We ran LAK on r2SCAN geometries on an In atom (bonded to 5 O; 3.36 Å from the defect) at an O vacancy with one H 4.3 Å away (charge -1; as H on metal; the missing O was bonded to 1 In and 2 Ga; the metals nearest to the vacant site are Ga at 1.6 Å, Ga at 1.7 Å, In at 1.8 Å, Ga at 2.7 Å and Ga at 4.2 Å) in amorphous In-Ga mixed oxide with a molar In-to-Ga ratio of 1:1 (remark: such values missed their lab check, which had only other elements; a learned potential made the glass; metals trap two of the electrons, and in HSE06 such forms are almost never as stable as charge +1) and found that its C_Q(¹¹⁵In) is -219 MHz.
We ran DFT-LDA on wurtzite ZnO co-doped with Na (16.7% of cation sites) and B (16.7% of cation sites) (stress-free, one quasi-random Zn32Na8B8O48 cell) (remark: not checked against measurements) and found that its ε_⊥^S (static, E ⊥ c) is 9.72 and its ε_33^S (static) is 9.93.